At the ωB97M-V//PBE0-D3(BJ) level, the gas-phase reaction La(NMe2)3 → La(NMe2)2 + NMe2 (remark: not checked against measurements) shows a bond dissociation enthalpy, ΔH_298 of 336.9 kJ mol⁻¹, a reaction Gibbs energy, ΔrG, at T = 298 K and p = 1 bar of 282 kJ mol⁻¹, a reaction Gibbs energy, ΔrG, at T = 500 K and p = 1 bar of 243 kJ mol⁻¹ and a reaction Gibbs energy, ΔrG, at T = 700 K and p = 1 bar of 204 kJ mol⁻¹. At the ωB97M-V//PBE0-D3(BJ) level, the gas-phase reaction GeMe3 → GeMe2 + Me (remark: a structure keeps a stray imaginary mode) shows a bond dissociation enthalpy, ΔH_298 of 201.5 kJ mol⁻¹, a reaction Gibbs energy, ΔrG, at T = 298 K and p = 1 bar of 156 kJ mol⁻¹, a reaction Gibbs energy, ΔrG, at T = 500 K and p = 1 bar of 126 kJ mol⁻¹ and a reaction Gibbs energy, ΔrG, at T = 700 K and p = 1 bar of 96 kJ mol⁻¹.